DFT (r2SCAN) run on alpha-Ga2O3, substitutional Er on the Ga site (ErGa) (remark: this charge state isn't settled) finished: r_min(Er–O), charge state q = +1 = 2.06 Å, off-center distance of the Er dopant, charge state +1 = 0.21 Å